crystal, case, method, remark, result
reaction Zr(CH3O)(MeCp)2(CH3)* + H* → Zr(CH3O)(MeCp)(CH3)* + MeCpH* on Si-terminated ZrSi2(021) (axes c < a < b), MeCpH: 1-methylcyclopentadiene, optB88-vdW//rev-vdW-DF2, "the same calculation in rev-vdW-DF2 missed its lab check; the path may rise further; only an estimate, as no saddle converged", transition-state energy relative to the separately adsorbed reactants 2.23 eV
surface step SiH4* + Br* → SiH3* + HBr* on the Si-terminated (112) surface of tetragonal MoSi2 with 6.5 pre-adsorbed Br per nm², 1.24 nm² surface supercell, RPBE//rev-vdW-DF2, "the surface itself rearranges; the layer has a lower arrangement that the search missed; the layer rearranges into a higher form than its reference, and a lower one may exist", transition-state energy relative to the separately adsorbed reactants 2.51 eV
the reaction AlH3Cl* + NiCl* → AlH2Cl* + NiHCl* on Al-terminated NiAl(100), -, rev-vdW-DF2, this method missed its lab check, transition-state energy relative to the separately adsorbed reactants 0.47 eV
surface reaction CHCCHCHCHCCH* + O* ⟶ CHCCHCHCHCC* + OH* on the Rh(100) slab, -, RPBE//rev-vdW-DF2, -, transition-state energy relative to the separately adsorbed reactants 1.36 eV
the reaction NH3* + O* → NH2* + OH* on Ir(111) precovered with 6.8 CN per nm², 1.03 nm² cell, RPBE//rev-vdW-DF2, "the layer rearranges into a higher form than its reference, and a lower one may exist; the search may have missed a lower arrangement of the layer", "transition-state energy relative to the separately adsorbed reactants 1.60 eV; reverse reaction barrier with respect to separately adsorbed products 0.46 eV; change in transition-state energy from the clean surface, with both energies relative to the gas 0.35 eV"
reaction ZrCl4* + AlI2* → AlClI2* + ZrCl3* on Al-terminated D023-ZrAl3(110), -, RPBE//rev-vdW-DF2, "close to its periodic image, so may depend on the cell's size", transition-state energy relative to the separately adsorbed reactants 1.19 eV
the reaction Hf(NH)Br* + H* → Hf(NH)* + HBr* on Hf/N-terminated HfN(100), -, rev-vdW-DF2, "this method missed its lab check; freeing the products takes more than this barrier; probably too high; only an estimate, as no saddle converged; a reactant or product has no intact minimum", transition-state energy relative to the separately adsorbed reactants 3.52 eV
reaction Ti(CH3)2Cp2* + H* → Ti(CH3)Cp2* + CH4* on Si-terminated C54-TiSi2(111) precovered with 13.2 H per nm², 1.82 nm² surface supercell, r2SCAN+rVV10//rev-vdW-DF2, "the same calculation in rev-vdW-DF2 missed its lab check on clean surfaces' barriers; the surface itself rearranges; the layer rearranges into a lower form than its reference; the layer has a lower arrangement that the search missed; the search may have missed a lower arrangement of the layer; may include a further rebuilding of the surface; only an estimate, as no saddle converged", transition-state energy relative to the separately adsorbed reactants 1.08 eV
the reaction AlH(CH3)2* + CuCl* → AlH(CH3)2Cl* + Cu* on Al/Cu-terminated η2-CuAl(001) (axes b < c < a), -, RPBE//rev-vdW-DF2, -, transition-state energy relative to the separately adsorbed reactants 0.71 eV
surface reaction CCHCH2CHC* + O* ⟶ CCHCHCHC* + OH* on the Pt(111) slab, -, rev-vdW-DF2, this method missed its lab check, transition-state energy relative to the separately adsorbed reactants 1.46 eV
the reaction NH3* + F* → NH2* + HF* on Si/Ti-terminated Ti5Si3(0001), -, rev-vdW-DF2, this method missed its lab check; the program warned about an electronic state, transition-state energy relative to the separately adsorbed reactants 2.12 eV
the reaction MoI* + H* → Mo* + HI* on Si-terminated Mo5Si3(110), -, optB88-vdW//rev-vdW-DF2, "the same calculation in rev-vdW-DF2 missed its lab check; the path's real top is probably higher; only an estimate, as no saddle converged", transition-state energy relative to the separately adsorbed reactants 2.75 eV
reaction between surface-bound HCl and O that leaves OH and Cl adsorbed on a PtSi(011) surface terminated by silicon (axis lengths b < a < c), -, RPBE//rev-vdW-DF2, the surface itself rearranges, transition-state energy relative to the separately adsorbed reactants 0.37 eV
Ta(CH3)3Cl2* + H* → Ta(CH3)3Cl* + HCl* on the N-terminated ε-TaN(10-11) surface, -, r2SCAN+rVV10//rev-vdW-DF2, "the same calculation in rev-vdW-DF2 missed its lab check; a much lower path may exist; only an estimate, as no saddle converged; a reactant or product has no intact minimum", transition-state energy relative to the separately adsorbed reactants 2.81 eV
reaction Mo(CH2CHCH2)Cp(CO)2* + O* → Mo(CH2CHCH2)Cp(CO)* + CO2* on Mo(110) precovered with 4.6 O per nm², 1.75 nm² surface supercell, RPBE//rev-vdW-DF2, "the barrier may be too high, as the path starts above the reactants' lowest state", transition-state energy relative to the separately adsorbed reactants 2.61 eV
surface reaction AlH(CH3)2* + CuCl* → AlH(CH3)2Cl* + Cu* on an Al/Cu-terminated θ-CuAl2(101) slab, -, rev-vdW-DF2, this method missed its lab check; further bonds break past the saddle, transition-state energy relative to the separately adsorbed reactants 0.18 eV
the reaction Ni(tmeda)Cl* + AlH(CH3)2Cl* → NiH(tmeda)Cl* + Al(CH3)2Cl* on Al-terminated Ni2Al3(10-11), tmeda: tetramethylethylenediamine, r2SCAN+rVV10//rev-vdW-DF2, "the same calculation in rev-vdW-DF2 missed its lab check; the barrier may be far too high, as the path may not begin at the reactant's lowest pose", transition-state energy relative to the separately adsorbed reactants 0.94 eV
the reaction Si2H6* + Cl* → SiH3SiH2* + HCl* on Ru(0001) precovered with 5.9 Cl per nm², 1.02 nm² cell, RPBE//rev-vdW-DF2, "an adsorbate has partly split; it may split as it lands; the barrier may be too high, as the path starts above the reactants' lowest state; a lower path, on which other bonds change too, may exist; the barrier may be too low, as DFT didn't follow the whole path", transition-state energy relative to the separately adsorbed reactants 1.90 eV
the reaction IrCl(CO)3* + H* → Ir(CO)3* + HCl* on Al/Ir-terminated IrAl(110) precovered with 7.8 H per nm², 1.02 nm² cell, optB88-vdW//rev-vdW-DF2, "the same calculation in rev-vdW-DF2 missed its lab check on clean surfaces' barriers; a bond is so stretched that an adsorbate may be little more than its pieces; an adsorbed state may be short-lived; the layer rearranges into a higher form than its reference, and a lower one may exist", transition-state energy relative to the separately adsorbed reactants 1.15 eV
reaction CuI* + Al* → AlI* + Cu* on Cu(111), -, optB88-vdW//rev-vdW-DF2, "the same calculation in rev-vdW-DF2 missed its lab check; the saddle is only one stage's, and another may be higher; a lower minimum lies just before the saddle; DFT didn't follow the whole path; the top lies below the separated reactants or products", transition-state energy relative to the separately adsorbed reactants -0.15 eV
AlH(CH3)2* + Ti(CH3)Cl3* → AlH(CH3)2Cl* + Ti(CH3)Cl2* on Al3Ti(110) (Al termination), -, RPBE//rev-vdW-DF2, -, transition-state energy relative to the separately adsorbed reactants 0.63 eV
reaction NiCl2* + SiH3* → NiCl* + SiH3Cl* on Ni/Si-terminated NiSi(010) (axes b < a < c), -, r2SCAN+rVV10//rev-vdW-DF2, the same calculation in rev-vdW-DF2 missed its lab check; a pose with a barely broken bond is lower, transition-state energy relative to the separately adsorbed reactants 0.34 eV
surface reaction H2* + Cl* → HCl* + H* at the Si-terminated HfSi(210) facet (axis convention b < c < a), -, rev-vdW-DF2, this method missed its lab check; freeing the products takes more than this barrier; a reactant or product has no intact minimum, transition-state energy relative to the separately adsorbed reactants 1.49 eV
reaction RhCl(CO)2* + Si* → Rh(CO)2* + SiCl* on Si-terminated MnP-type RhSi(011) (axes b < a < c) precovered with 12.6 Si per nm², 1.58 nm² surface supercell, rev-vdW-DF2, this method missed its lab check on clean surfaces' barriers; the surface itself rearranges; an adsorbed state may be short-lived; it may split as it lands; the search may have missed a lower arrangement of the layer, transition-state energy relative to the separately adsorbed reactants 0.52 eV